DFT results

AuSi on amorphous HfO2; r²SCAN (remark: a learned potential made the glass); work function of the parted electrode: 4.83 eV; unrelaxed work of separation: 1.77 J/m²
Ir3Zr gate on amorphous HfO2; r²SCAN (remark: a learned potential made the glass); work function of the parted electrode: 3.87 eV; unrelaxed work of separation: 3.15 J/m²
W3Mn gate on amorphous HfSiO4; r²SCAN (remark: a learned potential made the glass); work function of the parted electrode: 4.24 eV; unrelaxed work of separation: 1.78 J/m²
SbTi gate on amorphous ZrO2; r²SCAN (remark: a learned potential made the glass); work function of the parted electrode: 3.78 eV; unrelaxed work of separation: 1.43 J/m²
Sb3Ti gate on amorphous HfSiO4; r²SCAN (remark: a learned potential made the glass); work function of the parted electrode: 4.36 eV; unrelaxed work of separation: 0.238 J/m²
Au3Ca gate on amorphous ZrO2; r²SCAN (remark: a learned potential made the glass); work function of the parted electrode: 2.91 eV; unrelaxed work of separation: 1.68 J/m²
Nb3Ba gate on amorphous HfO2; r²SCAN (remark: a learned potential made the glass); work function of the parted electrode: 2.39 eV; unrelaxed work of separation: 2.13 J/m²
Co gate on amorphous HfSiO4; r²SCAN (remark: a learned potential made the glass); work function of the parted electrode: 4.39 eV; unrelaxed work of separation: 1.24 J/m²
Hf3Bi gate on amorphous HfO2; r²SCAN (remark: a learned potential made the glass); work function of the parted electrode: 3.55 eV; unrelaxed work of separation: 2.32 J/m²
W3Al gate on amorphous HfO2; r²SCAN (remark: a learned potential made the glass); work function of the parted electrode: 4.22 eV; unrelaxed work of separation: 2.46 J/m²
Fe gate on amorphous Al2O3; r²SCAN (remark: a learned potential made the glass); work function of the parted electrode: 4.02 eV; unrelaxed work of separation: 2.07 J/m²
Nb3Hf gate on amorphous Al2O3; r²SCAN (remark: a learned potential made the glass); work function of the parted electrode: 3.64 eV; unrelaxed work of separation: 3.24 J/m²
W on amorphous Al2O3; r²SCAN (remark: a learned potential made the glass); work function of the parted electrode: 4.41 eV; unrelaxed work of separation: 2.44 J/m²
OsRe on amorphous HfSiO4; r²SCAN (remark: a learned potential made the glass); work function of the parted electrode: 4.64 eV; unrelaxed work of separation: 1.28 J/m²
CaIr gate on amorphous HfO2; r²SCAN (remark: a learned potential made the glass); work function of the parted electrode: 2.78 eV; unrelaxed work of separation: 2.85 J/m²
IrLu on amorphous HfO2; r²SCAN (remark: a learned potential made the glass); work function of the parted electrode: 3.08 eV; unrelaxed work of separation: 3.49 J/m²
CuSi gate on amorphous ZrO2; r²SCAN (remark: a learned potential made the glass); work function of the parted electrode: 4.68 eV; unrelaxed work of separation: 1.44 J/m²
CoTa gate on amorphous HfO2; r²SCAN (remark: a learned potential made the glass); work function of the parted electrode: 4.02 eV; unrelaxed work of separation: 3.28 J/m²
Ni3V on amorphous ZrO2; r²SCAN (remark: a learned potential made the glass); work function of the parted electrode: 4.39 eV; unrelaxed work of separation: 2.25 J/m²
ScSi3 on amorphous ZrO2; r²SCAN (remark: a learned potential made the glass); work function of the parted electrode: 3.29 eV; unrelaxed work of separation: 2.35 J/m²